manganese gallium tantalum fluoride MnGa₇Ta₈F₄₈ (P1, no. 1); r²SCAN (remark: the magnetic order is undecided); largest atomic moment 4.32 μB; magnetisation 0.07 T; lead of parallel spins over the best other order 0.0 meV per magnetic atom